Computed values

DFT (r2SCAN) gives the substitutional Cl-S pair (both on Cu sites) in copper (Cu) (space group Fm-3m) (supercell of 108 sites, pair distance 3.39 Å, ideal sites 3.57 Å apart, 4 shared host neighbours) (remark: this method missed its lab check on indium's pairs in Cu and Ag; the interaction reaches far, so further shells and periodic images may matter) a binding energy (positive if they attract) of 0.226 eV. DFT (r2SCAN) gives the Ti_Al + C_i defect complex in copper dialuminide (CuAl2) (space group I4/mcm) (θ phase, 96-atom host supercell) (remark: not checked against measurements; the interaction reaches far, so further shells and periodic images may matter) a binding energy (of the most stable configuration found, positive if they attract) of 0.133 eV.